NaKCsP (P-3m1, #164), neutral potassium-on-sodium antisite, supercell of 32 atoms by HISS -> calculated widest gap near the Fermi level 1.139 eV, calculated gap between filled and empty levels 1.139 eV
corundum-type In2S3, palladium dopant on an indium site, 1-in-12 replacement by DFT-HSE06 -> calculated widest gap near the Fermi level 0.925 eV, calculated gap between filled and empty levels 0.000 eV, net spin moment of the cell 1 μB, largest spin moment on one atom 0.498 μB [experiment: undoped In2S3 (β, I41/amd): band gap 2.0 eV]
Ga4AlN3P2 (C2), Zn substituting for Ga (4-fold site), 1 in 12 by DFT-HSE06 -> calculated widest gap near the Fermi level 1.496 eV, calculated gap between filled and empty levels 0.582 eV, net spin moment of the cell 1 μB, largest spin moment on one atom 0.280 μB
Cu2Ba2SSe2 (C2/m, #12), lead dopant on a copper site, 1-in-8 replacement by r2SCAN+rVV10 -> calculated widest gap near the Fermi level 0.544 eV, calculated gap between filled and empty levels 0.220 eV
ZnCd5S3Se3 (R3, #146), bismuth dopant on a selenium site (site 3 of 3), 1-in-12 replacement by DFT-r2SCAN -> calculated widest gap near the Fermi level 0.339 eV, calculated gap between filled and empty levels 0.000 eV
ordered Mg1.5Zn0.5SnO4 (Imm2, #44), neutral oxygen-site vacancy (next to 2 Mg, 1 Sn and 1 Zn), supercell of 28 atoms by DFT-PBEsol -> calculated widest gap near the Fermi level 1.149 eV, calculated gap between filled and empty levels 1.149 eV
ordered Mg0.4Zn0.6S0.8Se0.2 (Cm, #8) by DFT (LDA) -> calculated widest gap near the Fermi level 1.876 eV, calculated gap between filled and empty levels 1.876 eV
GaCaI3 (C2/m, #12), neutral gallium-site vacancy, supercell of 30 atoms by optB88-vdW -> calculated widest gap near the Fermi level 2.978 eV, calculated gap between filled and empty levels 0.000 eV